Calculations on a (112̄0)-oriented surface of LaIrAl₂ (R3m) (4.4 Å thick film) with DFT-HSE06 yield a computed E_gap of 0.0 eV. With PBEsol+DMFT, we obtain for V₂Sn₃Se₁₀ (C2/m) a computed E_gap of 0.0 eV.